Computed values

Formula, Theory, d(C–H) at the transition state for the bond being cleaved [Å], "H–O distance in the transition state, forming bond [Å]", "Rigid-slab imaginary frequency at the first-order saddle point, given as a positive number [cm^-1]", net charge on the adsorbate at the saddle point (Bader partitioning) [e], E_ZPE(TS) − E_ZPE(IS) [eV]
*CCHCHC(CH)CHC + *O → *CCHCHC(C)CHC + *OH on Ru(0001), rev-vdW-DF2, 1.57, 1.30, 1624, -2.25, -0.13